Computed values

According to PET-MAD-S 1.6+D3(BJ) (machine-learned potential), ZnSiN2 [P3m1, #156] has a modulus of rigidity (Hill average) of 105.8 GPa, a polycrystalline Young's modulus (Hill) of 268.0 GPa, an elastic stiffness constant C11 of 344.1 GPa, an elastic stiffness constant C12 of 126.6 GPa, an elastic stiffness constant C13 of 89.47 GPa and an elastic stiffness constant C33 of 424.6 GPa. At the MACE-MPA-0 (machine-learned potential) level, the TiCo2Al (1 1 0) surface [P4/mmm, #123] (slab thickness = 8.3 Å) shows a surface energy of 1.91 J/m2. According to MACE-MPA-0 (machine-learned potential), VMn7C2 [P4/mmm] has an atomic volume of 11.0 A^3/atom. According to PBEsol, the Ga2AlP3 (1 0 0) surface [Imm2, #44] (slab thickness = 3.9 Å) has a conduction band minimum below the vacuum level of 3.84 eV.